Computed values

Compound; Symmetry; System; Functional; Net spin on all the O atoms [electrons]; Net spin on all the Sc atoms [electrons]; Net spin on all the Zr atoms [electrons]
monoclinic ZrO2; P21/c; Sc on Zr's site next to a vacancy of O, charge 0, spin 1/2, on the O site with 3 Zr at a mean 2.09 Å, about C1 symmetry; r²SCAN on HSE06 geometries; 0.30; 0.12; 0.57